compound & space group & case & method & remark & work function [eV] \\
\hline
CaLaPd$_{4}$Ga$_{2}$ & P$\bar{6}$m2, no. 187 & (11$\bar{2}$0)-oriented surface, 4.4 Å film & TM & - & 3.40 \\
MgHf$_{2}$Ir$_{3}$ & P4/mmm, no. 123 & (101)-oriented surface, 12.0 Å film & LDA & - & 3.46 \\
InPd$_{4}$Sb$_{3}$ & Imm2, no. 44 & (010)-oriented surface, 11.2 Å film & r2SCAN & - & 4.98 \\
MoCo$_{2}$ & Cmcm, no. 63 & (001)-oriented surface, 8.2 Å film & WC & - & 4.71 \\
Co$_{2}$ZnSi & - & (110)-oriented film, about 11 Å thick (on the ordered crystal's own axes), with Fe for the outermost Co & HSE06 & doubtful & 4.56 \\
HfZrRuRh & F$\bar{4}$3m, no. 216 & (110)-oriented surface, 4.6 Å film & r²SCAN+rVV10+SOC & - & 4.08 \\
InAuZrTe$_{3}$ & - & (010)-oriented film, about 8 Å thick (on the ordered crystal's own axes), with Tl for the outermost In & HSE12s & - & 3.72 \\
Na2TcI6 & R-3 & sheet, 1 layer & vdW-DF3-opt1 & - & 5.78 \\
Pd2AuSn4 & R-3m & (10-11) surface, 11.2 Å film & optB88-vdW & - & 4.42 \\
Y$_{5}$RhPd$_{4}$ & P4/mmm, no. 123 & (101)-oriented surface, 13.5 Å film & vdW-DF3-opt2 & - & 3.72 \\
Sc5IrPt4 & P4/mmm & (101) surface, 12.8 Å film & vdW-DF-cx & - & 3.08 \\
TiMn$_{2}$Ga$_{3}$ & - & (100)-oriented film, about 8 Å thick ({110} on the underlying tetragonal axes), with Zn for the outermost Ga & PBEsol & doubtful & 4.30 \\
Y3IrPd2Al3 & P-62m & (10-10) surface, 18.1 Å film & r²SCAN+SOC & - & 2.98 \\
Mn2VS4 & C2/m & (001) surface, 5.2 Å film & r2SCAN & doubtful & 5.59 \\
Ti$_{3}$RhZn$_{2}$ & P4mm, no. 99 & (110)-oriented surface, 8.8 Å film & BLYP & - & 3.39 \\
HgTlF$_{6}$ & P$\bar{1}$, no. 2 & two-dimensional (2D) nanosheet, 1 layer & LDA & - & 8.93 \\
MgAgCu & P4/nmm, no. 129 & (100)-oriented surface, 7.6 Å film & LDA & - & 4.17 \\
Y$_{3}$AuAl$_{3}$Ge$_{2}$ & P$\bar{6}$2m, no. 189 & (10$\bar{1}$0)-oriented surface, 6.0 Å film & HSE06 & - & 2.97 \\
L12 Fe$_{3}$Ga & Pm$\bar{3}$m, no. 221 & (311)-oriented surface, 6.5 Å film & PBEsol & - & 4.41 \\
Rh$_{3}$Cu$_{7}$ & C2/m, no. 12 & (110)-oriented surface, 14.1 Å film & SG4 & - & 4.63 \\
HfTe$_{4}$ & P4/mcc, no. 124 & (110)-oriented surface, 18.4 Å film & HSE06 & - & 4.58 \\
Bi$_{2}$AsTe & R$\bar{3}$m, no. 166 & (10$\bar{1}$0)-oriented surface, 5.2 Å film & LDA & - & 4.07 \\
Au$_{5}$Cu & Amm2, no. 38 & (010)-oriented surface, 4.3 Å film & HSE06 & - & 5.04 \\
La$_{3}$Ru$_{2}$Cu$_{4}$ & C2/m, no. 12 & (010)-oriented surface, 8.4 Å film & vdW-DF3-opt2 & - & 3.64 \\
HfWN & P3m1 & (11-20) surface, 6.2 Å film & r²SCAN+D3(BJ) & - & 3.30 \\
VMo8 & I4/mmm & (110) surface, 13.2 Å film & HSE06 & - & 4.55 \\
MgNb$_{2}$Ir$_{3}$ & P4/mmm, no. 123 & (110)-oriented surface, 8.2 Å film & r²SCAN+SOC & - & 4.47 \\
ZrAgZn$_{2}$ & Fm$\bar{3}$m, no. 225 & (110)-oriented surface, 11.3 Å film & HSE06 & - & 4.22 \\
HfTa$_{2}$Mn$_{3}$ & - & (110)-oriented film, about 9 Å thick, with Fe for the outermost Mn & HSE06 & doubtful & 4.49 \\
TaRu2 & I41/amd & (001) surface, 12.0 Å film & HSE06 & doubtful & 5.02 \\
Mn$_{3}$Ge & P6$_{3}$/mmc, no. 194 & (10$\bar{1}$1)-oriented surface, 12.0 Å film & PBEsol & doubtful & 3.87 \\
Ca4PtAu & - & (001) film, about 11 Å thick (on the ordered crystal's own axes), with Cd for the outermost Ca & HSE06 & - & 2.99 \\